Calculated properties

bare Ta(110), surface Ta atom (bonded to 10 Ta, and to N of the adsorbate; 0.3 Å above the adsorbate-free surface's top heavy atom) beside intact adsorbed SiMe3(NMe2), coverage 0.81 per nm² by PBEsol ΔSCF on r2SCAN+rVV10 geometries (remark: its lab check passed, but had no case like this) → core-level Ta 4f7/2 binding energy (from the Fermi level, calibrated to one measured line) 22.28 eV, core-level Ta 4f7/2 binding-energy shift (relative to the substrate's own line) 0.71 eV
clean (100) facet of the cubic polymorph of TaN (distorted structure), surface Ta atom (bonded to 5 N and H, and to C of the adsorbate; 0.7 Å below the adsorbate-free surface's top heavy atom; one of 2 alike) beside intact adsorbed GaMe3, at a coverage of 0.65/nm² by PBEsol ΔSCF on r2SCAN+rVV10 geometries (remark: its lab check passed, but had no case like this; the thin slab distorts; the surface is metastable, as it has a lower form; the slab is probably too thin, so it may be 0.4 eV off; its calibration, in a metal, may not carry over) → core-level Ta 4f7/2 binding energy (from the Fermi level, calibrated to one measured line) 23.80 eV
amorphous Ta2O5 with a surface OH density of 4.7 nm⁻², surface Ta atom (bonded to 6 O; 3.8 Å below the adsorbate-free surface's top heavy atom) beside intact adsorbed MoO2Cl2, at a coverage of 0.79/nm² by PBEsol ΔSCF on r2SCAN+rVV10 geometries (remark: its lab check passed, but had no case like this; one small patch, and a learned potential made the glass; the surface is metastable, as it has a lower form; its calibration, in a metal, may not carry over; less sure for a transition metal in a compound) → core-level Ta 4f7/2 binding energy (from the vacuum level of the adsorbate-free surface, calibrated to one measured line) 30.37 eV
HfO2(-111) (monoclinic, hydroxylated, 2.3 terminal OH nm⁻² + 2.3 bridging OH nm⁻²), Ta atom (in C12H29N3Ta; bonded to 3 N, and to 2 O of the surface) of the adsorbed product of the step O-H* + Ta(NtBu)(NEt2)3 → O-Ta(NtBu)(NEt2)2* + HNEt2, at a coverage of 0.76/nm² by HSE06 ΔSCF on r2SCAN+rVV10 geometries (remark: its lab check passed, but had no case like this; its calibration, in a metal, may not carry over; the product may have lower forms; less sure for a transition metal in a compound) → core-level Ta 4f7/2 binding energy (from the vacuum level of the adsorbate-free surface, calibrated to one measured line) 30.01 eV